Nb2PtGa3 (P63/mmc) | DFT-HSE06 | density of states within about 0.4 eV of the Fermi level: 0.277 states/eV per atom
Pt4Mo5 (No. 139) | SG4 | density of states within about 0.4 eV of the Fermi level: 0.829 states/eV per atom
Cd4Pt4La3 (No. 71) | PET-OMAD-S (machine-learned potential) | elastic Debye temperature: 139.6 K
SrMgPtGa2 (Imm2), (100) surface, 6.5 Å film | DFT-HSE06 (remark: doubtful: it includes the strain energy of another functional's geometry) | surface energy: 0.95 J/m2
BaSrZn2SiSn (No. 156), (11-20) surface, 8.9 Å thick | DFT-HSE06 | theoretical smallest direct gap: 0.656 eV
Cu2MgCa2 (No. 164), point defect Cd_Mg, 1 of 6 replaced | DFT-r2SCAN (remark: doubtful) | density of states within about 0.4 eV of the Fermi level: 0.637 states/eV per atom
W2S3Te (No. 12), freestanding sheet, 2 ML | r²SCAN+SOC | theoretical band gap: 0.97 eV
Pb4Cd3SeTe6 (C2/m) | DFT-r2SCAN (remark: doubtful: it includes the strain energy of another functional's geometry) | energy of formation: -0.47 eV/atom